## BaOsSbO6 [#149]
MS2 results
largest single-site spin moment (m_max): 1.960 Bohr magnetons

## ZrMnGaC [#187]
PBEsol results
density of states within about 0.2 eV of the Fermi energy: 0.612 states/eV per atom
electron spin polarization in an energy window around E_F: -23.08 %
largest single-site spin moment (m_max): 1.405 Bohr magnetons
MAE per atom (> 0 for easy axis): -0.065 meV atom⁻¹
volumetric magnetocrystalline anisotropy K_mc (positive for easy axis, negative for easy plane): -0.770 MJ/m³
element-resolved orbital moment for the most magnetic element: 0.003 Bohr magnetons

## Hf3Co2Ni3 [#189]
PBEsol results
density of states within about 0.2 eV of the Fermi energy: 0.675 states/eV per atom

## SnCd5SeTe5 [#6], on the lattice of SnGe5SeTe5
r2SCAN results
nearest-neighbor distance averaged over all atoms: 2.928 Å
avg. NN distance at the Cd site (6 neighbors): 3.040 Å